1. rock-salt GaN, iridium on the gallium site (IrGa), 1 of 27 replaced: AM05 (remark: doubtful: it includes the strain energy of another functional's geometry) ΔE_sub 2.36 eV
2. monoclinic ordered Ga0.5Al0.5Cl2 in P21/c, sulfur on the chlorine site (SCl) (site 2 of 4), 1 of 16 replaced: r2SCAN+rVV10 ΔE_sub 2.02 eV
3. MgSiO3 ilmenite, gallium on the magnesium site (GaMg), 1 of 14 replaced: r²SCAN (remark: doubtful: the cell isn't fully relaxed) ΔE_sub 5.30 eV
4. tetragonal intermetallic Mg12RhIn3 in P4/mmm, thallium on the indium site (TlIn) (site 2 of 2), 1 of 6 replaced: DFT-LDA (remark: doubtful: it includes the strain energy of another functional's geometry) ΔE_sub 0.05 eV